DFT results

- monoclinic Lu<sub>2</sub>HfO<sub>5</sub> in C2/c, No. 15: HSE06 calculated smallest direct gap 6.272 eV
- rhombohedral PbBi<sub>2</sub>TiO<sub>6</sub> in R3, No. 146: HSEsol calculated smallest direct gap 3.375 eV
- cubic Ba<sub>2</sub>GaTaO<sub>6</sub> in Fm-3m, No. 225, in the Ba<sub>2</sub>InTaO<sub>6</sub> lattice: r2SCAN calculated smallest direct gap 3.899 eV
- Sr2HfO4 in Pbam: LDA calculated smallest direct gap 3.293 eV
- trigonal BaTlO<sub>6</sub>I in P312, No. 149: PBEsol+D3 calculated smallest direct gap 1.335 eV
- cubic TiPtSi in F-43m, No. 216: HISS calculated smallest direct gap 2.915 eV
- trigonal CaBiAsO<sub>6</sub> in P312, No. 149, +1% (11-20) biaxial strain: RS-DDH calculated smallest direct gap 4.110 eV
- tetragonal GaGe<sub>2</sub>P in I-42d, No. 122: HSE06 calculated smallest direct gap 1.210 eV, hole mass (harmonic mean over directions) 0.153 m_e
- tetragonal Sr<sub>2</sub>Ca<sub>2</sub>Sb<sub>2</sub>S in I4/mmm, No. 139: GLLB-SC calculated smallest direct gap 2.392 eV
- tetragonal RbNa<sub>2</sub>CuO<sub>2</sub> in I4mm, No. 107: HSE06 calculated smallest direct gap 3.757 eV
- trigonal ordered Mg<sub>0.5</sub>Zn<sub>0.5</sub>Se in P3m1, No. 156: PBEsol calculated smallest direct gap 1.571 eV
- chalcopyrite zinc silicon nitride, -0.5% (001) biaxial strain: DD-r2SCANH calculated smallest direct gap 5.439 eV